DFT (PBEsol) gives MgTi2C [P63/mmc] (remark: without LO-TO splitting) a highest zone-center phonon of 654 cm⁻¹. SevenNet-0 (machine-learned potential) predicts that Ca2O5I [No. 5] (remark: without LO-TO splitting) has a highest zone-center phonon of 630 cm⁻¹. DFT (LDA) predicts that Sn2SSe [No. 31] has a highest zone-centre vibration of the computed cell of 249.6 cm⁻¹. HISS gives Y4ZnSi3 [No. 123] a theoretical band gap of 0.00 eV. N12 gives VNi6Bi [No. 123] a volume of 12.2 Å³ per atom. DFT (PBEsol) predicts that NaCaHgSb [No. 216] has a bulk modulus of 36 GPa. DFT (PBEsol) predicts that Mg4HgZnO6 [No. 164] has an onset of strong absorption (10 per μm) of 2.195 eV, a reflectance at 589 nm of 17.71 %, a refractive index at 589 nm of 2.359, an extinction coefficient at 589 nm of 0.428, a refractive index at 193 nm of 2.037 and an extinction coefficient at 193 nm of 0.678. DFT (PBEsol) gives HfSnGe2O8 [No. 44] (remark: doubtful: two programs disagree under PBEsol) a mean lattice thermal conductivity at 300 K of 8.086 W/(m K) and a mean lattice thermal conductivity at 300 K with a single isotope of each element of 8.172 W/(m K). hybrid DFT (HSE06) gives YZrNi4Al2 [No. 187] (at the lattice parameters of ScZrNi4Al2) a density of states within about 0.2 eV of the Fermi level of 0.572 states/eV per atom. SCAN predicts that Ba3WO6 [R-3] (remark: doubtful: it includes the strain energy of another functional's geometry) has a formation energy of -2.92 eV per atom. SevenNet-0 (machine-learned potential) predicts that CdSiF6 [No. 148] has a lowest optical phonon at the zone centre (negative if imaginary) of 97.65 cm⁻¹. DFT (r2SCAN) predicts that HgZn3Se3Te [No. 25] has a formation energy of -0.61 eV per atom.